| Crystal | Symmetry | Case | Functional | Remark | Result |
|---|---|---|---|---|---|
| BaC2N2S2 | C2/c | neutral V_{N} defect, pure-element reservoirs, 28-atom supercell | PET-OMat-S (machine-learned potential) | - | formation energy 3.30 eV |
| HfPtSi | Pnma | (001) slab, 15.0 Å thick layer | r2SCAN+D3(BJ)-ATM | doubtful: it includes the strain energy of another functional's geometry | surface energy 2.74 J/m² |
| Na3Bi | Fm-3m | neutral V_{Na} defect (next to 4 Bi and 4 Na), Bi-rich limit, 32-atom supercell | GGA-PBEsol | - | formation energy 0.18 eV |
| nitratine (NaNO3) | R-3c | Ge substituting for N, 25% Ge | GGA-PBEsol | - | net spin moment of the cell 1 μB; largest spin moment on one atom 0.274 μB |
| ordered Mg0.25Cd0.25Zn0.5O | P3m1 | - | LDA | - | electron effective mass 0.16 electron masses |
| half-Heusler MgCuSn | - | Al_{Mg} defect, 1 of 8 replaced | LAK | doubtful: it includes the strain energy of another functional's geometry | substitution energy 0.36 eV |
| ZrSeTe | P-6m2 | - | PBE+D3(BJ) | - | lattice constant a 3.747 Å; lattice constant c 13.16 Å |
| rock-salt SrS | - | (110) slab, 12.7 Å thick layer | HSE06@PBE | - | electron affinity 1.70 eV |
| TiTaAl2 | Cmmm | Mo_{Ta} defect, 1 of 9 replaced | PET-MAD-S 1.6 (machine-learned potential) | - | substitution energy 0.17 eV |
| WSiC2 | P3m1 | (11-20) slab, 7.8 Å thick layer | GGA-PBEsol | - | work function 4.63 eV |
| Li3As | Pm-3m | (111) surface, 6.8 Å film | RPBE | - | work function 3.70 eV |
| α-Sn | - | (001) slab, hydrogen-terminated film, 10.0 Å thick | GGA-PBE | - | electron affinity 4.47 eV |
| Sc4Co7Ge6 | Im-3m | neutral V_{Ge} defect, supercell of 34 atoms | r²SCAN | - | density of states within about 0.4 eV of the Fermi level 0.685 states/eV per atom |
| ordered Mg0.5Zn0.5GeO3 | R3 | neutral V_{Zn} defect, supercell of 40 atoms | GGA-PBEsol | - | net spin moment of the cell 2.001 μB; largest spin moment on one atom 0.202 μB |
| ordered Mg0.2Cd0.8Se0.6Te0.4 | R3m | (11-20) slab, 4.4 Å thick layer | LAK | - | electron affinity 3.38 eV |
| WMo2 | Fmmm | (010) slab, 11.1 Å thick layer | GGA-PBEsol | - | mean distance to the nearest neighbour 2.657 Å; distance between the film's outermost nuclei 8.726 Å; shortest distance between two atoms 2.639 Å |